Formula  Symmetry  Method  Formation energy [eV/atom]
Li2MgSiO4 (lithium magnesium orthosilicate)  I-4  PBEsol  -2.63